Compound & Space group & System & Functional & Remark & Result \\
\hline
Mg in the Σ5 (001) twist grain boundary of FCC Cu & - & one solute atom per 0.64 nm² & r²SCAN & not checked against measurements & FS segregation energy with the solute in its most stable site on either fracture surface, substitutional site in bulk Cu as zero (negative = bound) -0.81 eV \\
gas-phase reaction Rh(cod)Cp → Rh(cod) + Cp & - & cod: 1,5-cyclooctadiene & CCSD(T)//PBE0-D3(BJ) & not checked against measurements & reaction enthalpy at 298 K 416.5 kJ mol⁻¹ \\
trimolybdenum silicide (Mo3Si) & Pm-3n, #223 & oxygen displaced off-center from the molybdenum lattice site & r²SCAN & not checked against measurements & ΔEf relative to the most stable O site (Mo-rich limit set by E_f = 0 for a native defect) 0.82 eV; ΔEf relative to the most stable O site (Si-rich limit set by E_f = 0 for a native defect) 0.00 eV; formation energy relative to the most stable O site, at the midpoint of the chemical potential range 0.00 eV \\
8-formula-unit perovskite BaTiO3 cell containing 1 Ba in place of Ti and 1 vacant O site & - & lowest arrangement found, stress-free & r²SCAN+rVV10 & not checked against measurements & energy relative to 0.875 perovskite BaTiO3 + 0.25 rock-salt BaO 249.3 meV per formula unit \\
amorphous SiO2 with 4.1×10¹⁴ OH/cm² & - & (cyclopentadienyl)tris(dimethylamido)hafnium adsorbed on a full inhibitor layer of butylphosphonic acid (bound by BuPO3H2 + OH* → PC4H10O3* + H2O; 3.4 per nm²), 1.45 nm² cell & transition-state theory on HSE06-D3(BJ)//r²SCAN+rVV10 & not checked against measurements; one patch of a glass that a learned potential made; the slab has a lower form; with estimated vibrations & lg(k_des/s⁻¹), molecular desorption, T = 150 °C 11.5; lg(k_des/s⁻¹), molecular desorption, T = 250 °C 12.9 \\
formation of cyclo[CH2CH2CH2CHCH]* and H* from cyclo[CH2CH2CH2CH2CH]* on the RhAl(110) facet with Al/Rh termination & - & - & RPBE//rev-vdW-DF2 & - & activation barrier relative to the adsorbed reactant 0.39 eV \\
Hf-site Co in free-standing 1T-HfS2 single layer & - & - & HSE06 & such sites, shapes and spins missed their lab check & net spin magnetic moment (q = +2) 1 μB; nearest-neighbour Co–S distance in charge state +2 2.28 Å; QB(Co) at q = +2 0.93 e; net spin magnetic moment (q = +1) 2 μB; nearest-neighbour Co–S distance in charge state +1 2.22 Å; QB(Co) at q = +1 0.96 e \\
polar orthorhombic (Pca21) Hf0.5Zr0.5O2 & - & (011) film at -1% biaxial strain, one quasi-random Hf16Zr16O64 cell & r²SCAN+rVV10 & - & cell volume normalised by the number of cation sites 33.13 Å^3; mean anion polar displacement (fluorite reference) 0.293 Å; σ∥ (mean in-plane stress, tensile positive) -3.8 GPa \\
bare cubic TaN(100), distorted & - & F atom (bonded to Ta of the surface; one of 2 alike) of reacted octafluorocyclobutane (split into C4F6 (on Ta) and 2 × F (on Ta)), coverage 0.65 per nm² & r²SCAN ΔSCF on r²SCAN+rVV10 geometries & its lab check passed, but had no case like this; the thin slab distorts; the surface is metastable, as it has a lower form; the slab is probably too thin, so it may be 0.4 eV off; other products may be lower & F 1s XPS peak position on a Fermi-referenced binding-energy scale calibrated with one measured line 684.40 eV \\
gas-phase DI channel e⁻ + FeF2(CO)4 → 2e⁻ + FeF(CO)4⁺ + F & - & - & r²SCAN-D4//ωB97X-D3(BJ) & not checked against measurements; a ground state's spin is unsure & thermochemical threshold Eth(0 K) 12.30 eV \\
V_O at the 180° domain wall parallel to (100) in the polar orthorhombic Pca2₁ phase of HfO2 & - & with the tetragonal pattern kept and the polar layers in register, charge 0, defect at (0.25, 0.25, 0.25) of the non-polar parent's cell, 4-fold O site, one defect per 51 Å² of wall, wall moving with oxygen staying in its cation tetrahedron & PBEsol on r²SCAN+rVV10 geometries & not checked against measurements; the fixed cell favours places midway through a step; depends on the cell's width & migration barrier for the domain-wall step through the defect, easier direction 0.285 eV; Eb (wall step through the defect, harder direction) 0.318 eV; overall migration barrier of the domain wall past the defect in the easier direction 0.373 eV; maximum cumulative energy rise as the domain wall passes the defect, harder direction 0.408 eV \\
amorphous InGaO_x (In/Ga = 3/1) & - & defect-free & HSE06 on r²SCAN geometries & such values missed their lab check, which had only other elements; a learned potential made the glass & ¹¹⁵In C_Q magnitude averaged over sites and over 4 quenched models 217 MHz; site-averaged absolute QCC (C_Q) of In-115, minimum among 4 quenched structures 205 MHz; largest site-averaged ¹¹⁵In C_Q magnitude among 4 quenched models 231 MHz; scatter (1σ) of the mean size of the quadrupole coupling C_Q of ¹¹⁵In (over 4 quenched samples) 13 MHz \\
aqueous conversion of [NbO(C2O4)(OH)(H2O)2] (distorted octahedral, singlet, ligand bound by 2 carboxyl O) to [NbO(C2O4)(OH)(H2O)3] (pentagonal bipyramidal, singlet, ligand bound by 2 carboxyl O) & - & balanced by liquid water; ligand, in any protonation state: oxalate & r²SCAN-D4/SMD//B3LYP-D4 with no outer waters & not checked against measurements & ΔG°(25 °C) 6.1 kJ mol⁻¹ \\
electron-impact dissociative attachment of GeH2I2 gas forming GeHI2 and H⁻ & - & - & B2GP-PLYP-D3(BJ)//ωB97X-D3(BJ) & not checked against measurements & thermochemical threshold Eth(0 K) 2.63 eV \\
Hf0.5Zr0.5O2 in the tetragonal P42/nmc structure with Er replacing 6.25% of the cations, charge-balanced by vacancies on 1.56% of the O sites & - & clamped to the polar phase's (111) plane at 0% biaxial strain, in its own lowest orientation, one quasi-random Hf15Zr15Er2O63 cell & PBEsol & not checked against measurements & one third of the trace of the optical dielectric tensor 5.31 \\
β-silicon nitride & P6_3/m, #176 & defect pair of B on the Si site and C on the N site, charge 0, on the N site with 3 Si at 1.73 Å & r²SCAN & - & Bader charge of one N atom 3.0 Å from the defect center -2.32 e; Bader charge of one N atom 3.2 Å from the defect center -2.31 e; mean QTAIM charge q(Si) of 2 atoms 3.2 Å from the centre of the defect 3.08 e; Bader charge of one Si atom 3.4 Å from the defect center 3.09 e; mean QTAIM charge q(Si) of 2 atoms 3.5 Å from the centre of the defect 3.06 e; Bader charge of one N atom 3.5 Å from the defect center -2.31 e \\
Sn3Ba4O10 & I4/mmm, #139 & - & DD-PBE0 on r²SCAN+rVV10 geometries & - & computed band gap Eg 3.61 eV \\
C vacancy near the interface of SiO2 on 4H-SiC(11-20) & - & 0.8 Å into the 4H-SiC from interface 2, at a site bonded to 1 O + 3 Si & TASK & one site in one model; shallow levels aren't counted; the defect moves or rebonds away from this site; includes a wider rearrangement of the stack; a charge may be bound only by the small cell & stable charge state at the VBM of 4H-SiC 2 e; q(EF = EC), 4H-SiC -4 e \\
an isolated pair of neutral Ni and Au atoms & - & lowest electronic state found, classical scattering by the repulsive part of the potential, by centre-of-mass energy & scalar-relativistic LDA & not checked against measurements & momentum-transport cross section for collisions at 100 eV 4.37 Å²; momentum-transport cross section for collisions at 300 eV 2.83 Å²; momentum-transport cross section for collisions at 1000 eV 1.62 Å²; momentum-transport cross section for collisions at 3000 eV 0.916 Å² \\
Pt2Si & I4/mmm & jump of one host Si atom into a neighboring Si vacancy, 3.95 Å jump with fractional vector -1, 0, 0 & PBEsol & not checked against measurements; the jump passes through an intermediate minimum & migration barrier 3.07 eV \\
InGaZnO4 (amorphous, low density, 5.24 g/cm³) & - & Ga atom (bonded to 5 O at 1.87 to 2.05 Å), defect-free, quenched sample 6 & LAK on r²SCAN geometries & such values missed their lab check; a learned potential made the glass & nuclear quadrupole coupling constant C_Q of ⁷¹Ga -8.3 MHz \\
amorphous In-Ga-Zn oxide (In:Ga:Zn = 2:1:2) & - & H that isn't a hydroxyl's at an O vacancy holding one H (charge 0; with one electron trapped on metals) & HSE06 on r²SCAN geometries & not checked against measurements; a learned potential made the glass; such forms are almost never the stable ones; most sites may ionize in a larger cell & isotropic part of the hydrogen-1 hyperfine tensor averaged over 5 sites 53 MHz; ¹H isotropic hyperfine coupling a_iso (lowest of 5 sites) -2 MHz; highest ¹H isotropic hyperfine coupling A_iso among 5 sites 101 MHz; site-to-site variation in the isotropic ¹H hyperfine coupling (1σ, 5 sites) 43 MHz \\
bixbyite In2O3 & Ia-3 & P on O's site, charge +1, atom: P with 1 O at 1.70 Å and 3 In at 2.34 to 2.53 Å, part of the defect & r²SCAN ΔSCF & such values missed their lab check, which had only other elements & P 2p BE shift referenced to the phosphorus-on-indium defect with charge +2 -4.70 eV; initial-state P 2p binding-energy shift with respect to the P_In defect with charge +2 -3.56 eV; final-state component of the P 2p CLS (vs. P_In with q = +2) -1.14 eV \\
corundum (alumina) & - & Co on the Al site, neutral & r²SCAN & - & Co off-site displacement Δr 0.08 Å \\
acetic acid adsorbed on Si0.5Ge0.5(100)-(2×1), with one H on each dimer atom & - & coverage 0.82 per nm², intact & rev-vdW-DF2//r²SCAN+rVV10 & not checked against measurements; one random arrangement of the alloy; at best metastable, as a reacted form is lower in r2SCAN+rVV10 & adsorbate binding energy Eb (more negative = stronger binding) -0.32 eV \\
free pair of neutral indium and cesium atoms & - & lowest electronic state found, relative to the separate atoms & scalar-relativistic PBE0 & not checked against measurements & interaction potential at an internuclear distance of 0.35 Å 9698.9 eV; interaction potential at an internuclear distance of 0.4 Å 6789.3 eV; interaction potential at an internuclear distance of 0.45 Å 4901.8 eV; interaction potential at an internuclear distance of 0.5 Å 3621.2 eV; interaction potential at an internuclear distance of 0.6 Å 2034.7 eV; interaction potential at an internuclear distance of 0.7 Å 1201.0 eV \\
amorphous SiOₓ with x = 1.5 (modelled as Si44O66) & - & reaction Si-O + HF → Si-F + H-O of one molecule with one Si-O bond, at one 1.63 Å bond picked as typical, with the attacked Si bonded to 3 O and 1 Si, and the leaving O to 2 Si at an angle of 137° to the bond & PBE0-D3(BJ) on r²SCAN+rVV10 geometries & not checked against measurements; the glass is a bond-switching model & energy of the pre-reaction complex relative to the gas-phase molecule and the bare glass -0.45 eV \\
reaction Ni(cyclo[C(CHCH3)CHCHCHCH])(EtCp)* → Ni(EtCp)* + cyclo[C(CHCH3)CHCHCHCH]* on Ni-terminated δ-Ni2Si(100) (axes b < a < c) & - & - & harmonic transition-state theory on r²SCAN+rVV10//rev-vdW-DF2 & the same calculation in rev-vdW-DF2 missed its lab check on barriers; the saddle has no imaginary mode on a rigid slab; the barrier may be too low, as DFT didn't follow the whole path & log10 of the rate constant of the forward reaction in s⁻¹ at 200 °C 7.2; log10 of the rate constant of the forward reaction in s⁻¹ at 300 °C 8.2; log10 of the rate constant of the forward reaction in s⁻¹ at 400 °C 8.8; log10(k_rev/s⁻¹) at 300 °C, per site at unit coverages 5.4 \\
F2 adsorbed on the clean, buckled-dimer Ge(100)-p(2×2) surface & - & coverage 0.78 per nm², reacted: split into 2 × F (on Ge), 1 F-F bond opened & ωB97M-V//r²SCAN+rVV10 & the same calculation in r2SCAN+rVV10 missed its lab check & ΔE_ads, reactive, from the gas phase (exothermic < 0) -7.72 eV \\
Hf0.5Zr0.5O2:(V,N) in the polar Pca2₁ phase, 6.25% cation-site V and 3.12% anion-site N & - & stress-free, one quasi-random Hf15Zr15V2O62N2 cell & r²SCAN+rVV10 & not checked against measurements & Hill-averaged bulk modulus 192 GPa; GH 104 GPa \\
2H-MoTe2 (P63/mmc) with Ta on 12.5% of the Mo sites (1.6×10²¹ cm⁻³) & - & bulk layered crystal, periodic array of neutral dopants, at the undoped r2SCAN+rVV10 lattice, no spin-orbit coupling & TASK on r²SCAN+rVV10 geometries & the same calculation in HSE06 missed its lab check; the sampled k-points may miss some valleys & shift of the absorption edge to higher energy in the dopant-free host with the same number of holes in jellium 0.212 eV; hole effective mass from the plasma frequency (undoped host in jellium, same p) 1.29 m0; unscreened Drude plasma frequency of the pure host with equivalent jellium-compensated hole doping 1.32 eV \\
Al(CH2CHCH2) adsorbed on Al/Co-terminated CoAl(110) & - & - & optB88-vdW//rev-vdW-DF2 & the same calculation in rev-vdW-DF2 missed its lab check & formation energy relative to Al(s), CH4(g) and H2(g) 1.31 eV \\